With r2SCAN+rVV10, we obtain for the reaction B-O-H* + AlMe3 → B-O-AlMe2* + CH4 (next cycle's ligand exchange; following O-H* + BCl3 → O-BCl2* + HCl and then O-BCl2* + H2O → O-BCl(OH)* + HCl and then O-BCl(OH)* + H2O → O-B(OH)2* + HCl; the grafted B is bonded to one O of the surface) on α-cristobalite SiO2(101) with 4.9 single silanols per nm² (1.63 nm² cell) (remark: this method missed its lab check on barriers; other bonds change too) a reverse barrier (from the adsorbed products) of 2.38 eV.
Calculations on a vacant O site near the interface of (001)-oriented monoclinic HfO2 on amorphous SiO2 (0.5 Å into the monoclinic HfO2 from interface 2, total charge 0, reaction: the O vacancy + H2 → 2 H on its cations) with HISS (remark: one path at one site in one model; not checked against measurements) yield a reverse barrier of 2.59 eV.
With r2SCAN+rVV10, we obtain for the etch step *AlCl + HCl(g) → *AlCl-Cl + H (on 1 N), where Cl is shared with Al (HCl splitting its H-Cl bond; once the site has reacted with 1 HCl) on (10-10) face of AlN with no preadsorbed species (cell area 0.93 nm²) (remark: not checked against measurements; a barrierless path may exist; a higher saddle may lie on the way; other bonds change too; the molecule first splits at other atoms; the product isn't quite the equation's; the saddle covers only a later part of the step; the saddle covers only part of the step) a reverse barrier of 0.05 eV.
Calculations on the etch step *HfF4 + HCl(g) → *HfF4-Cl + H (on 1 O), where Cl is shared with Hf (HCl splitting its H-Cl bond) on non-crystalline HfO2 with 6.7 F atoms per square nanometre (initial Hf site coordination: 3 O at 1.96/2.03/2.03 Å + 4 F at 2.16/2.18/2.25/2.43 Å, A_cell = 1.19 nm²) with r2SCAN+rVV10 (remark: not checked against measurements; a barrierless path may exist; a higher saddle may lie on the way; one patch of a glass that a learned potential made; one site of one small amorphous model; other bonds change too; the product isn't quite the equation's; the saddle covers only a later part of the step; the saddle covers only part of the step; the saddle may be that of another motion; the surface is metastable, as it has a lower form) yield a reverse barrier of 0.61 eV.
Calculations on the etch step (*N)2Si(OH)2 + H2O(g) → (*N)Si(OH)3 + *NH (H2O breaking the Si-N back bond; once the site has reacted with 1 H2O; the site also has a dative bond to *NH2) on OH/NH-terminated β-Si3N4(0001) (6.0 OH/nm², 6.0 NH/nm²) (cell area 1.50 nm²) with HSE06-D3(BJ)//r2SCAN+rVV10 with a ωB97M-V cluster correction (remark: r2SCAN+rVV10 missed its lab check on barriers; a higher saddle may lie on the way; includes the relief of any strain from the step before; other bonds change too; the surface is metastable, as it has a lower form) yield a reverse barrier of 2.17 eV.